Compound, Space group, Theory, Remark, ΔE_mix vs. Cmc21 GaAlSe3 and Cmc21 GaInSe3 [meV/atom]
InAlGa2Se6, "Cm, #8", TM, doubtful: it includes the strain energy of another functional's geometry, 5.545